Formula & Symmetry & Case & Method & Remark & Result \\
\hline
HfZrO4 & P-1 & Cr on Zr's site, an ordered alloy & r²SCAN & - & no. of unpaired e⁻ (charge +2) 0.0; no. of unpaired e⁻ (charge +1) 1; no. of unpaired e⁻ (charge 0) 2; no. of unpaired e⁻ (charge -1) 3; no. of unpaired e⁻ (charge -2) 4; local magnetic moment on the Cr atom in charge state +1, within its PAW sphere 1.13 Bohr magnetons \\
2H-molybdenum(IV) sulfide & P6_3/mmc & interstitial Ti atom & r²SCAN+rVV10 & the spin is unsure; a lower state may be missing & no. of unpaired e⁻ (charge +3) 1; no. of unpaired e⁻ (charge +2) 2; no. of unpaired e⁻ (charge +1) 3; local magnetic moment on the Ti atom in charge state +3, within its PAW sphere 0.86 Bohr magnetons; local magnetic moment on the Ti atom in charge state +2, within its PAW sphere 1.41 Bohr magnetons; local magnetic moment on the Ti atom in charge state +1, within its PAW sphere 1.64 Bohr magnetons \\
α-aluminium oxide & R-3c & Pd on the Al site & r²SCAN & the spin is unsure & no. of unpaired e⁻ (charge +1) 0.0; no. of unpaired e⁻ (charge 0) 1; no. of unpaired e⁻ (charge -1) 2; no. of unpaired e⁻ (charge -2) 1; no. of unpaired e⁻ (charge -3) 0.0; local magnetic moment on the Pd atom in charge state 0, within its PAW sphere 0.61 Bohr magnetons \\
3C-carborundum & - & Rh on the Si site & r²SCAN & the spin is unsure & no. of unpaired e⁻ (charge +1) 0.0; no. of unpaired e⁻ (charge 0) 1 \\
diamond cubic elemental silicon & - & substitutional H & r²SCAN & - & no. of unpaired e⁻ (charge +1) 0.0; no. of unpaired e⁻ (charge 0) 1; no. of unpaired e⁻ (charge -1) 0.0; local magnetic moment on the H atom in charge state 0, within its PAW sphere 0.00 Bohr magnetons \\
tetragonal lead titanium oxide & P4mm & W on the Pb site & r²SCAN & the spin is unsure & no. of unpaired e⁻ (charge +4) 0.0; no. of unpaired e⁻ (charge +3) 1; no. of unpaired e⁻ (charge +2) 2; local magnetic moment on the W atom in charge state +3, within its PAW sphere 0.87 Bohr magnetons; local magnetic moment on the W atom in charge state +2, within its PAW sphere 1.64 Bohr magnetons \\
rhombohedral ordered PbZr0.5Ti0.5O3 & R3m & interstitial Cr atom & r²SCAN & a lower state may be missing & no. of unpaired e⁻ (charge +6) 0.0; no. of unpaired e⁻ (charge +5) 1; no. of unpaired e⁻ (charge +4) 2; no. of unpaired e⁻ (charge +3) 3; no. of unpaired e⁻ (charge +2) 4; local magnetic moment on the Cr atom in charge state +5, within its PAW sphere 1.03 Bohr magnetons \\
rock-salt magnesia & - & interstitial C atom & r²SCAN & the spin is unsure; a lower state may be missing & no. of unpaired e⁻ (charge +4) 0.0; no. of unpaired e⁻ (charge +3) 1 \\